DFT results

According to DFT-r2SCAN, the recoil ejection of SiCl from the surface of (2×1)-reconstructed Si(100) surface with one H per dimer atom, of which 6.8 per nm² are then replaced with Cl (SiCl recoiling as a unit along the outward normal, bound to the surface by 3 Si–Si bonds, its Si initially 1.94 Å below the uppermost atom, 1.18 nm² supercell at 0 K) (remark: this method missed its lab check on differences between elements' cohesive energies) has an energy required to fully detach neutral SiCl without re-optimisation of either fragment of 6.24 eV.